Simulation summary

When Si-site vanadium adjacent to Si-site Be in 4H-SiC (4H polytype, charge -2, spin 1/2, on the hexagonal site of Si and the quasi-cubic site of Si, about Cs symmetry, nucleus: C with 3 Si at 1.86 to 1.87 Å and 1 V at 2.09 Å, 2.09 Å from the atom with the most spin) is calculated with HSE06, the principal ¹³C hyperfine value (smallest in size) is -18.8 MHz, the principal ¹³C hyperfine value (middle in size) is -20.3 MHz, the principal ¹³C hyperfine value (largest in size) is -22.2 MHz and the core-polarization part of the isotropic ¹³C hyperfine coupling is 1.93 MHz. We ran HSE06 on Mg on C's site next to Si on C's site in C (Fd-3m) (charge -1, spin 1/2, about Cs symmetry, nucleus: C with 3 C at 1.45 to 1.53 Å and 1 Mg at 1.83 Å, 2.3 Å from the atom with the most spin) and found that its principal ¹³C hyperfine value (smallest in size) is 88.8 MHz, its principal ¹³C hyperfine value (middle in size) is 89.8 MHz, its principal ¹³C hyperfine value (largest in size) is 197 MHz and its core-polarization part of the isotropic ¹³C hyperfine coupling is -42.1 MHz.